Simulation summary

Calculations on Fe substituting for Rh in Mg4RhCu3 (P4/mmm) (1 in 4) with r2SCAN+rVV10 yield a mean density of states in a window of roughly ±0.4 eV centred on E_F of 0.366 states/eV per atom, a spin polarization near the Fermi level of -6.20 %, a M_tot per cell of 3.033 Bohr magnetons and a max. atomic spin moment m_s of 2.864 Bohr magnetons.

With r²SCAN, we obtain for triclinic HgCd3MgSeTe4 (No. 1) an average volume per atom of 33.5 Å³ per atom.